Calculated properties

| crystal | case | method | remark | vibrational frequency in the harmonic approximation [cm⁻¹] |
|---|---|---|---|---|
| α-cristobalite SiO2(101) surface with 4.9 single silanol groups per nm² | band of the Si-O stretch of OH bonded to Si (mixed with the motion of the slab's own bonds; one mode per cell) at the reacting site before the step O-HfCl3* + H2 → O-HfHCl2* + HCl (earlier: HfCl4 binds at O-H and loses Cl as HCl), computational cell 1.6 nm² in area | GGA-PBEsol | such values missed their lab check in r2SCAN+rVV10 | 908 |